Computed values

Pt2PdRuSi4 in No. 6 | SCAN (remark: doubtful: it includes the strain energy of another functional's geometry) | formation energy -0.77 eV/atom
HfGeSi2O8 in Pm | DFT-PBEsol | lowest optical phonon at the zone centre (negative if imaginary) 122.5 cm⁻¹